KNaNiF4 (Fmm2)
functional: GGA-PBEsol
total magnetic moment per atom: 0.0 Bohr magnetons per atom

orthorhombic ordered In₀.₅Al₀.₅P₀.₅As₀.₅ (#25)
functional: GGA-PBEsol
wavenumber of the lowest-lying optical phonon at the Brillouin zone centre (negative if imaginary): 76.85 1/cm

cubic TaMg₂ScS₆ (#225)
functional: r²SCAN
density of states N(E) averaged over approximately EF ± 0.2 eV: 0.212 states/eV per atom

Zr6Co16Ge7 (Fm-3m)
functional: GGA-PBE
V/N: 13 Å³/atom